Computed values

According to r²SCAN+rVV10, F/Al(100) with 25.1 F atoms nm⁻² adsorbed on the originally clean surface (1.27 nm² cell) (remark: a rebuilt layer, which a real surface needn't reach) has a mean Bader charge on the unmodified surface, lifted Al bonded to 6 added F of 0.00 e, a mean Bader charge after the modification, lifted surface Al bonded to 6 F of the added atoms of 2.65 e, a mean length before the modification step of the back bonds to aluminum that remain intact, at a lifted surface aluminum atom bonded to 6 of the added fluorine atoms of 2.820 Å and a ⟨d_Al–Al⟩ of intact back bonds on the modified surface (lifted surface Al bearing 6 added F) of 2.820 Å.
According to binary-encounter-Bethe (BEB) theory on Hartree-Fock orbitals with an ωB97M-V threshold, gaseous SnCl3 (name: tin trichloride) (remark: not checked against measurements) has an electron ionization (EI) cross-section peak energy of 68 eV.
At the PBE0-D3(BJ)/SMD//B3LYP-D4 level, the aqueous oxidation of the Ge-Ge bond of Ge(SiH3)2(OH)-GeH3 (a cluster model of SiGe) by HO2⁻ (3 further explicit waters, etchant at 1 mol/L, an alternative to the lowest path found, multistep oxidation) (remark: this method missed its lab check; ωB97M-V's barriers for Ge and SiGe are far above those from measured etch rates) shows an overall free-energy barrier ΔG‡ (25 °C, largest climb from the reactants or any earlier minimum) of 72.4 kJ/mol.
At the ωB97M-V//ωB97X-D3(BJ) level, Mo(C2H4)(CO)5⁻(g, loosely bound complex) → Mo(CO)5⁻(g) + C2H4(g) (remark: not checked against measurements) shows a dissociation energy (T = 0 K) of 0.04 eV.
At the r²SCAN on r²SCAN+rVV10 geometries level, an unsupported (111) nanosheet comprising 8 cationic layers of orthorhombic Pca21-Hf0.5Zr0.5O2 (polar axis c, Hf and Zr in alternate planes, in-plane lattice relaxed, with areas as cut, bare) (remark: not checked against measurements; includes the effect of the field from its faces' net charge) shows a surface excess energy per unit area relative to the parent crystal, averaged over both sides of 1.497 J/m2 and an E_rel (reference: bulk monoclinic P21/c) of 319.7 meV per cation.
At the DD-PBE0 on HSE06 geometries level, an aluminum–aluminum defect pair (Al(Si)–Al(Si)) in alpha-quartz SiO2 [P3221, no. 154] (charge -1, spin 1/2, about C1 symmetry, nucleus: Al with 4 O at 1.70 to 1.81 Å, part of the defect, 1.81 Å from the atom with the most spin) shows a ²⁷Al quadrupolar coupling constant of 10.2 MHz and a spin-up minus spin-down electron count in the atom's Voronoi cell of -0.004 electrons.
At the RPBE//rev-vdW-DF2 level, the surface reaction CH2C(O)CHC(C)O* + O* ⟶ CHC(O)CHC(C)O* + OH* on the Rh(211) slab shows an E_TS − E_IS, with the reactants adsorbed separately as the initial state of 2.00 eV.
At the optB88-vdW//PBE0-D3(BJ) level, the gas-phase reaction Al(N(CH3)2)(CH3)2 → Al(CH3)2 + N(CH3)2 (remark: not checked against measurements) shows a reaction enthalpy Δ_rH at T = 298 K of 375.7 kJ/mol.
According to RPBE//rev-vdW-DF2, an adlayer of vtms on Al-terminated θ-CuAl2(001) (1.46 nm² cell, vtms: vinyltrimethylsilane, SiC5H12) (remark: not checked against measurements; the surface itself rearranges; a forced packing, past saturation) has a mean adsorption energy per adsorbate at 3.4 per nm² (negative values mean binding) of 0.48 eV, a mean adsorption energy per adsorbate at 4.1 per nm² (negative values mean binding) of 1.34 eV and a mean adsorption energy per adsorbate at 5.5 per nm² (negative values mean binding) of 4.32 eV.
At the transition-state theory on rev-vdW-DF2//r²SCAN+rVV10 level, the reaction C3H9OSi* + H* → C3H10OSi at a full inhibitor layer of (diethylamino)trimethylsilane (bound by SiMe3(NEt2) + H* → SiC3H9* + C4H11N; 2.7 per nm²) on amorphous Al2O3 with 7.2 OH/nm² (1.11 nm² cell) (remark: r2SCAN+rVV10 missed its lab check on layers' densities and losses; one patch of a glass that a learned potential made; the slab has a lower form) shows a log10 of the site-normalised net rate (s⁻¹) at 150 °C, parallel reactions not considered of 6.1, a log10 of the site-normalised net rate (s⁻¹) at 250 °C, parallel reactions not considered of 8.6, a log10 of the site-normalised net rate (s⁻¹) at 350 °C, parallel reactions not considered of 10.1 and a log10 of the site-normalised net rate (s⁻¹) at 450 °C, parallel reactions not considered of 10.9.
According to DFT-r2SCAN, palladium on the zirconium site (Pd(Zr)) in baddeleyite (ZrO2) (remark: the spin is unsure) has an unpaired-electron count n_unp at a net charge of 0 of 0.0, an unpaired-electron count n_unp at a net charge of -1 of 1, an unpaired-electron count n_unp at a net charge of -2 of 0.0, an unpaired-electron count n_unp at a net charge of -3 of 1, an unpaired-electron count n_unp at a net charge of -4 of 0.0 and a local magnetic moment on the Pd atom in charge state -1, within its PAW sphere of 0.64 μ_B.
At the DFT-r2SCAN level, an extra La atom in organosilicate glass (SiCOH) with two methyl groups to three Si (charge 0, mean over cells' lowest sites) (remark: the glass is a bond-switching model) shows a Bader charge of La of 2.01 e and a spin moment of the whole cell (N↑ − N↓) of 1 μ_B.
According to rev-vdW-DF2, the band of the up-and-down vibration of H bonded to three Co (mixed with the in-plane vibration of H bonded to three Co; 16 modes per cell) on Co(0001), with a full layer of H in fcc hollows (0.8 nm² cell) (remark: not checked against measurements) has a surface-normal component of the infrared intensity per cell of 0.0 km/mol.
According to r²SCAN-D4//ωB97X-D3(BJ), the gas-phase dissociation InH(OiPr) → In(OiPr) + H (remark: not checked against measurements) has a bond dissociation energy (BDE) at 0 K of 1.03 eV.
At the LC-ωPBE-D3(BJ)/SMD//B3LYP-D4 level, Si(SiH3)(OH)2-SiH3 + HF + AcOH (aqueous Si–Si cleavage, Si cluster model) (3 further explicit waters, etchant at 1 mol/L, its parts already together, associative path) (remark: this method missed its lab check; the change with temperature is unreliable) shows a lg(k/s⁻¹) per bond from Eyring theory at 80 °C and c(preassociated etchant) = 1 mol/L of -0.9.
According to HSE06 on r²SCAN+rVV10 geometries, wurtzite AlN with Mg on 4.17% of the cation sites and Zr on 4.17% of the cation sites (stress-free, one quasi-random Al44Mg2Zr2N48 cell, uniform polarization reversal through the layered hexagonal structure) (remark: not checked against measurements) has a barrier height for polarization switching of 186.3 meV per formula unit.
At the B3LYP-D4/C-PCM level, the second transition state (TS2) on the pathway in which HF2⁻ attacks Si(OH)3-OSi(OH)F2 (a cluster representing SiO2) in water and breaks its Si–O bond (3 further explicit waters, etchant at 1 mol/L, associative path; at this point: Si-O breaks and H transfer) shows a length of the Si–O bond to the leaving group of 2.295 Å and a modulus of the imaginary frequency ω_i of 148 1/cm.
According to HSE06 on r²SCAN+rVV10 geometries, non-polar orthorhombic (Pbcn) HfO2 with Co on 3.12% of the cation sites and compensating vacancies on 1.56% of the O sites (stress-free, one quasi-random Hf31CoO63 cell) (remark: not checked against measurements) has an energy difference from the polar Pca2_1 phase, E − E(Pca2_1) of 14.1 meV per formula unit.
According to rev-vdW-DF2, loss of a C atom from CH3C(C)C(C)(CH3)O* to the Ru(0001) surface, leaving CH3C(C)C(CH3)O* + C* (remark: this method missed its lab check) has an intrinsic activation energy of the surface step, from the adsorbed reactant of 0.77 eV.
According to ωB97M-V//ωB97X-D3(BJ), dissociative ionization of gaseous Nb(O)H2 by electron impact to give rearranged NbH2⁺, neutral O and 2 outgoing electrons (remark: not checked against measurements; unsure, as CCSD(T) disagrees) has a thermochemical threshold E_th(0 K) of 14.67 eV.
According to DLPNO-CCSD(T)/CBS//B3LYP-D4 plus ωB97M-V/SMD solvation, the oxidative attack of HO2⁻ on the Si–Si bond of the Si(SiH3)F2–SiH3 cluster model of Si in water (3 further explicit waters, etchant at 1 mol/L, multistep oxidation) (remark: this method missed its lab check; the change with temperature is unreliable) has a base-10 logarithm of the per-bond Eyring rate in s⁻¹ at 80 °C and an etchant concentration of 1 mol L⁻¹ of 7.5.
At the DFT-HSE06 level, C on O's site with added F near the interface of amorphous Al2O3 on amorphous InGaZnO4 (1.2 Å into the amorphous InGaZnO4 from interface 1) (remark: one site in one model) shows a total spin magnetisation in charge state +1 of 0.00 μ_B.
According to r²SCAN+rVV10, Al in place of Hf paired with a vacancy of O at the 180° domain wall on (010) in polar orthorhombic (Pca21) HfO2 (with the tetragonal pattern kept and the polar layers in register, charge +1, defect at (0, 0, 0) and (0.25, -0.25, 0.25) of the non-polar parent's cell, 3-fold O site, one defect per 53 Å² of wall, wall moving with oxygen staying in its cation tetrahedron) (remark: not checked against measurements; the defect partly reverses its neighbours; the wall slides freely from some places; only estimated from the clean wall's barrier; uncorrected for its images' field, which can attract the wall) has a maximum cumulative energy rise as the domain wall passes the defect, easier direction of 0.664 eV and a highest overall energy barrier for domain-wall motion past the defect in the harder direction of 1.359 eV.
According to DFT (LDA), defective SrTiO3 in the perovskite structure with 1 O vacancy and 2 Ti-site Er per 4 f.u. (lowest arrangement found, stress-free, space group Pm, pseudocubic axes a ≤ b ≤ c) (remark: the same calculation in r2SCAN+rVV10 missed its lab check; omits the quantum motion that keeps real SrTiO3 non-polar) has a frequency of the a-polarised soft phonon of 164 1/cm, a soft-mode wavenumber along b of 200 1/cm, a soft-mode frequency ω_s in the c direction of 138 1/cm, a fraction of the a-axis ionic permittivity due to the soft mode of 0.24, a proportion of the ionic dielectric response along b arising from the soft phonon of 0.18 and a fractional soft-mode contribution to ε_ion along c of 0.12.